Simulation summary

compound; space group; method; result
monoclinic C5H9N3; P21/c, no. 14; r2SCAN+rVV10 shifted to the HSE06 gap; "refractive index at 589 nm (at 7° from c) 1.62; refractive index at 589 nm (along b) 1.76; refractive index at 589 nm (nearly perpendicular to the bc plane) 1.79"
monoclinic Zn(NO3)2·2H2O; P21/c, no. 14; r2SCAN+rVV10 shifted to the HSE06 gap; "refractive index at 589 nm (along b) 1.54; refractive index at 589 nm (nearly perpendicular to the ab plane) 1.66; refractive index at 589 nm (at 3° from a) 1.77"